amorphous InGaZnO4 (cooled at 270 K/ps), O atom (neighbours Ga at 1.89 Å (which has 5 O), Zn at 2.20 Å (4 O), In at 2.20 Å (6 O), In at 2.21 Å (5 O), Zn at 2.47 Å (4 O); 2.78 Å from the defect) at an O vacancy holding one H (charge +1; as H on metal; the missing O was bonded to 2 In and 2 Zn; nearest metals Zn at 1.7 Å, Zn at 2.0 Å, In at 2.1 Å, In at 3.0 Å and In at 3.5 Å); LAK ΔSCF on r2SCAN geometries (remark: not checked against measurements; a learned potential made the glass; without the cell's charged background, about 0.2 eV higher per unit of positive charge); O 1s XPS binding energy shift vs. the mean over O atoms in the defect-free film 0.28 eV